formula & system & method & remark & work of separation for the easiest cleavage plane [J/m²] \\
\hline
face-centred cubic Cu(001) / C / face-centred cubic Cu(001) stack with C at 7 × 10¹⁴ cm⁻² & stacking from bottom to top, close-packed rows parallel & PBEsol & the same calculation in r2SCAN missed its lab check; an idealized interface & 2.89 \\